Q: What does r2SCAN give for a (010)-oriented surface of Cu2HgSnTeS3 [Cm] (remark: on (010), next to Hg and S)?
A: The r2SCAN activation energy for H2 dissociation from the gas phase is 0.843 eV and the r²SCAN transition state energy for dissociative chemisorption of H2 is 0.84 eV.

Task: estimate the r2SCAN result for a (110)-oriented surface of La2Cu2O5 [Pbam] (remark: on (110), next to Cu and O).
Answer: r2SCAN activation energy for H2 dissociation from the gas phase 0.25 eV, Ea(H2* dissociation, r2SCAN) 0.37 eV, r²SCAN transition state energy for dissociative chemisorption of H2 0.25 eV and EFS(H2 dissociation, adjacent fragments, r²SCAN) -0.46 eV

Task: estimate the r2SCAN result for the (0001) surface of Mg2SnN [P63/mmc] (remark: on the Sn side of (0001), nearest to Sn).
Answer: r2SCAN activation energy for H2 dissociation from the gas phase 0.99 eV, EFS(H2 dissociation, adjacent fragments, r²SCAN) 0.36 eV and r²SCAN transition state energy for dissociative chemisorption of H2 0.99 eV

Q: What does r2SCAN give for the (010) surface of ZnSn2As3 [Cc] (remark: on (010), next to As and Sn)?
A: The r2SCAN activation energy for H2 dissociation from the gas phase is 0.87 eV, the Ea(H2* dissociation, r2SCAN) is 0.92 eV, the r²SCAN transition state energy for dissociative chemisorption of H2 is 0.87 eV and the EFS(H2 dissociation, adjacent fragments, r²SCAN) is 0.63 eV.

Q: What does r2SCAN give for the (0001) surface of SnTaS2 [P63/mmc] (remark: on the Sn side of (0001), next to Sn)?
A: The r2SCAN activation energy for H2 dissociation from the gas phase is 1.622 eV, the EFS(H2 dissociation, adjacent fragments, r²SCAN) is 1.40 eV and the r²SCAN transition state energy for dissociative chemisorption of H2 is 1.62 eV.

Task: estimate the the study of a molecule's splitting in DFT (r2SCAN, on a path from the gas that only a learned potential relaxed) result for a (2-1-12)-oriented surface of Hf6CN [P-31c] (remark: on (2−1−12)).
Answer: r2SCAN activation energy for H2 dissociation from the gas phase 0 eV

Q: What does r2SCAN give for a (10-1)-oriented surface of K2Hf3Se6 [C2/m] (remark: on (10−1), next to Hf)?
A: The r2SCAN activation energy for H2 dissociation from the gas phase is 0.98 eV, the Ea(H2* dissociation, r2SCAN) is 1.07 eV, the r²SCAN transition state energy for dissociative chemisorption of H2 is 0.98 eV and the EFS(H2 dissociation, adjacent fragments, r²SCAN) is 0.37 eV.

Q: What does the study of a molecule's splitting in DFT (r2SCAN, on a path from the gas that only a learned potential relaxed) give for a (100)-oriented surface of ScTi2N [Cmmm] (remark: on (100))?
A: The r2SCAN activation energy for H2 dissociation from the gas phase is 0 eV.

Task: estimate the r2SCAN result for a (001)-oriented surface of ZrVN [P4/nmm] (remark: on (001), next to N and Zr).
Answer: r2SCAN activation energy for H2 dissociation from the gas phase 0.629 eV, Ea(H2* dissociation, r2SCAN) 0.75 eV, r²SCAN transition state energy for dissociative chemisorption of H2 0.63 eV and EFS(H2 dissociation, adjacent fragments, r²SCAN) 0.58 eV

Task: estimate the r2SCAN result for a (102)-oriented surface of MgGeAs2 (magnesium germanium arsenide) [I-42d] (remark: on (102), nearest to As and Ge).
Answer: r2SCAN activation energy for H2 dissociation from the gas phase 0.52 eV, Ea(H2* dissociation, r2SCAN) 0.63 eV and r²SCAN transition state energy for dissociative chemisorption of H2 0.52 eV

Q: What does r2SCAN give for a (10-10)-oriented surface of CaMg3Ag2 [P6/mmm] (remark: on the CaMg side of (10−10), nearest to Ca)?
A: The r2SCAN activation energy for H2 dissociation from the gas phase is 0.142 eV and the r²SCAN transition state energy for dissociative chemisorption of H2 is 0.14 eV.

Task: estimate the r2SCAN result for a (0001)-oriented surface of CeIr3 [R-3m] (remark: on (0001), with the saddle 0.21 eV below the gas).
Answer: r2SCAN activation energy for H2 dissociation from the gas phase 0 eV

Task: estimate the r2SCAN result for a (010)-oriented surface of YGe3 [Cmcm] (remark: on the Y side of (010), next to Y).
Answer: r2SCAN activation energy for H2 dissociation from the gas phase 0.27 eV, Ea(H2* dissociation, r2SCAN) 0.43 eV, r²SCAN transition state energy for dissociative chemisorption of H2 0.27 eV and EFS(H2 dissociation, adjacent fragments, r²SCAN) -1.05 eV

Q: What does r2SCAN give for a (110)-oriented surface of RhGa5 [I4/mcm] (remark: on the first side of (110), nearest to Rh)?
A: The r2SCAN activation energy for H2 dissociation from the gas phase is 0.377 eV.

Q: What does r2SCAN give for a (100)-oriented surface of Zn3BeTe4 [P-43m] (remark: on (100), next to Te and Zn)?
A: The r2SCAN activation energy for H2 dissociation from the gas phase is 1.123 eV, the EFS(H2 dissociation, adjacent fragments, r²SCAN) is 0.80 eV and the r²SCAN transition state energy for dissociative chemisorption of H2 is 1.12 eV.

Q: What does the study of a molecule's splitting in DFT (r2SCAN, on a path from the gas that only a learned potential relaxed) give for a (11-22)-oriented surface of Zr5Pb3Te [P6_3/mcm] (remark: on (11−22))?
A: The r2SCAN activation energy for H2 dissociation from the gas phase is 0 eV.